Calculated properties

When a (100)-oriented D023 hafnium trialuminide surface (film thickness 8.0 Å) is calculated with GGA-PBE, the mean distance to the nearest neighbour is 2.833 Å, the distance between the film's outermost nuclei is 6.261 Å and the shortest distance between two atoms is 2.797 Å.
When a (110)-oriented half-Heusler yttrium platinum bismuthide surface (film thickness 9.5 Å) is calculated with r²SCAN, the mean distance to the nearest neighbour is 2.803 Å, the distance between the film's outermost nuclei is 7.521 Å and the shortest distance between two atoms is 2.695 Å.
When a 2D sheet of BiAlS3 [P3m1] (layer count 3) is calculated with PBE+D3(BJ), the mean distance to the nearest neighbour is 2.425 Å, the height between the outermost atoms is 25.25 Å and the mean spacing of the layers is 9.392 Å.
When a (0001)-oriented In3Sr surface [P63/mmc] (film thickness 10.0 Å) is calculated with GGA-PBEsol, the mean distance to the nearest neighbour is 3.190 Å, the distance between the film's outermost nuclei is 7.721 Å and the shortest distance between two atoms is 3.138 Å.
We ran GGA-PBE on a (110)-oriented tetragonal zircon bismuth vanadate surface [I41/amd] (film thickness 10.5 Å) and found that its mean distance to the nearest neighbour is 1.817 Å, its distance between the film's outermost nuclei is 9.806 Å and its shortest distance between two atoms is 1.666 Å.
When the (11-20) surface of wurtzite AlP [P63mc] (13.5 Å film) is calculated with GGA-PBEsol, the mean distance to the nearest neighbour is 2.341 Å, the distance between the film's outermost nuclei is 11.92 Å and the shortest distance between two atoms is 2.299 Å.
When a (110)-oriented ordered CdS0.5Se0.5 surface [P4/mmm] (film thickness 10.9 Å) is calculated with DFT-LDA, the mean distance to the nearest neighbour is 2.667 Å, the distance between the film's outermost nuclei is 8.670 Å and the shortest distance between two atoms is 2.579 Å.
We ran GGA-PBE on a (010)-oriented ordered Mg0.5Zn0.5O surface [C2/m] (film thickness 4.6 Å) and found that its mean distance to the nearest neighbour is 2.038 Å, its distance between the film's outermost nuclei is 2.981 Å and its shortest distance between two atoms is 1.990 Å.
We ran GGA-PBE on a (110)-oriented Ni2CuZn surface [Fm-3m] (film thickness 6.1 Å) and found that its mean distance to the nearest neighbour is 2.445 Å, its distance between the film's outermost nuclei is 4.177 Å and its shortest distance between two atoms is 2.409 Å.
When a 2D sheet of FeCoTe2 [P-4m2] (1 layer thick) is calculated with rev-vdW-DF2 (remark: doubtful), the mean distance to the nearest neighbour is 2.465 Å, the height between the outermost atoms is 3.170 Å and the lattice constant a is 3.776 Å.
We ran GGA-PBEsol on a (11-20)-oriented ordered Ga0.2Al0.8As0.8Sb0.2 surface [R3m] (film thickness 6.1 Å) and found that its mean distance to the nearest neighbour is 2.464 Å, its distance between the film's outermost nuclei is 4.934 Å and its shortest distance between two atoms is 2.425 Å.
We ran GGA-PBEsol on a 2D sheet of ordered Sn0.5Si0.5S0.5Te1.25Se0.25 and found that its mean distance to the nearest neighbour is 2.534 Å, its height between the outermost atoms is 3.429 Å, its lattice constant a is 7.608 Å, its lattice constant b is 12.95 Å, its mean distance from Se to its 3 nearest neighbours is 2.632 Å and its mean distance from Te to its 3 nearest neighbours is 2.790 Å.